a-InGaZnO4 (cooling rate 270 K/ps), O atom (bonded to 1 Ga and 2 Zn at 1.87 to 1.92 Å), no defects, quench #8 by DFT (r2SCAN) (remark: such values missed their lab check; a learned potential made the glass) -> quadrupole coupling C_Q of ¹⁷O 3.32 MHz, field-gradient asymmetry η 0.15
Si3N4 on polar GaN surfaces, Ga atom (bonded to 3 N at 1.86 to 1.88 Å; 0.0 Å from the defect's centre; 1.1 Å into the GaN from the interface at the Ga face (0001) of GaN) at a Ga dangling bond (backed by three N) (charge +1; 1.1 Å into the GaN from the interface at the Ga face (0001) of GaN) in a stack by HSE06 ΔSCF (remark: atoms' shifts narrowly missed their lab check; one small model of the interface) -> core-level Ga 2p binding-energy shift (relative to the same atom without the defect) 1.41 eV
aluminum nitride (AlN), P_Al defect, defect charge -2, P in a relaxed off-site position, scattering by free carriers excluded, 1e20 defects per cm³, at 300 K within the RTA by HSE06 (partly with r²SCAN force constants) + T-matrix and Boltzmann transport (remark: the same calculation in r2SCAN missed its lab check on dopants that give free carriers; the defect's scattering is probably a little low) -> phonon frequency (below which 50% of the heat is carried) 4.4 THz, phonon mean free path (below which 50% of the heat is carried) 86 nm
gas-phase DEA pathway of Fe(PF3)2 with Fe(PF3)⁻ as the ionic fragment and PF3 as the neutral fragment by PBE0-D3(BJ)//ωB97X-D3(BJ) (remark: not checked against measurements) -> thermochemical threshold energy at 0 K 0.12 eV
amorphous ternary oxide containing indium and gallium in a mole ratio of 1 to 2, interstitial H (charge 0; as H on metal; nearest metals Ga at 2.0 Å, Ga at 2.7 Å, Ga at 2.8 Å, Ga at 3.0 Å and Ga at 3.1 Å) by LAK on r²SCAN geometries (remark: not checked against measurements; a learned potential made the glass; this form is never the stable one in HSE06) -> standard deviation of the whole ESR pattern from In, Ga and H hyperfine splittings 23.9 mT, standard deviation of the whole ESR pattern from In, Ga and H hyperfine splittings (without the nucleus that adds most) 7.4 mT, participation ratio of the spin (as a share of a cell of about 180 atoms) 0.018
the reaction CH3I* → CH3* + I* on N-terminated ε-TaN(10-11) by harmonic transition-state theory on RPBE//rev-vdW-DF2 -> log10 of the forward rate constant in s⁻¹ (200 °C) 6.6, log10 of the forward rate constant in s⁻¹ (300 °C) 7.7, log10 of the forward rate constant in s⁻¹ (400 °C) 8.4, log10 of the backward rate constant in s⁻¹ (300 °C, per site at unit coverages) -10.7, log10 of the reaction probability per collision from the gas (300 °C) -1.3
gaseous SeMe(SH)⁺, doublet, cation of: methyl(sulfanyl)selenium by ωB97X-D3(BJ) -> zero-point energy 1.299 eV, lowest harmonic wavenumber 96 cm-1, highest harmonic wavenumber 3202 cm-1
electron-induced loss of a singly charged bromine cation from gas-phase TeOBr leaving neutral TeO and 2 free electrons by B2GP-PLYP-D3(BJ)//ωB97X-D3(BJ) (remark: not checked against measurements) -> thermochemical threshold energy at 0 K 13.60 eV
Si(100) (2×1) reconstructed surface with every dimer atom capped by one Cl, reaction Cl* + aniline → NHPh* + HCl, in-plane cell area 1.18 nm², pressure of the gas 10 Pa by transition-state theory on rev-vdW-DF2//r²SCAN+rVV10 (remark: not checked against measurements) -> Arrhenius activation energy of desorption of the gaseous product (250 °C) 0.11 eV, log10 of the rate constant of desorption of the gaseous product in s⁻¹ (250 °C) 12.4
clean (111) surface of copper, reaction HfCp(NMe2)3 → C11H22HfN3* + H* (by C-H scission; HfCp(NMe2)3 = (cyclopentadienyl)tris(dimethylamido)hafnium) at a full inhibitor layer of benzotriazole (bound by benzotriazole → C6H4N3* + ½ H2; 4.7 per nm²), less one molecule per cell,, in-plane cell area 1.48 nm², pressure of the gas 10 Pa by transition-state theory on rev-vdW-DF2//r²SCAN+rVV10 (remark: not checked against measurements; a product has no bond to the surface, and might desorb; the inhibitors move aside, over an unknown barrier; with estimated vibrations) -> log10 of the reverse rate constant in s⁻¹ (250 °C) -3.9
Si dangling bond back-bonded to two Si and one O near the interface of the Al2O3/SiO2/Si(001) stack, 0.5 Å into the silicon from its lower (001) interface with SiO2 (interface 4) by hybrid DFT (HSE06) (remark: one site in one model; this method missed its lab check) -> isotropic Si-29 hyperfine coupling of the atom with the most spin (charge state 0) -512.4 MHz
SiO2 (amorphous, 4.1 surface OH per nm²), Si atom (in ClSi; bonded to Cl, and to 3 O of the surface) of the adsorbed product of the step O-H* + (O)2SiCl2* → (O)3SiCl* + HCl (earlier: SiCl4 binds at O-H and loses Cl as HCl, then the grafted group loses Cl as HCl to another O-H), adsorbate coverage of 0.69 per nm² by HSE06 ΔSCF on r²SCAN+rVV10 geometries (remark: not checked against measurements; one small patch, and a learned potential made the glass; the surface is metastable, as it has a lower form; the product may have lower forms) -> core-level Si 2p3/2 binding-energy shift (relative to Si bonded to 4 Cl in gaseous SiCl4) -1.02 eV